PBEsol gives Hg2Be3S4Se (space group R3m) a mass density of 5.644 g/cc, a nearest-neighbor distance averaged over all atoms of 2.223 Å, a cell parameter a of 3.668 Å, a lattice constant c of 48.13 Å and a ⟨d⟩ from the Be site to its 4 NNs of 2.189 Å.

PBEsol predicts that Ge2O6SnZr (space group Amm2, orthorhombic) has a mass density of 5.547 g/cc, a nearest-neighbor distance averaged over all atoms of 2.015 Å, a cell parameter a of 3.949 Å, a cell parameter along the b axis of 7.965 Å, a lattice constant c of 8.589 Å and a ⟨d⟩ from the Ge site to its 4 NNs of 2.320 Å.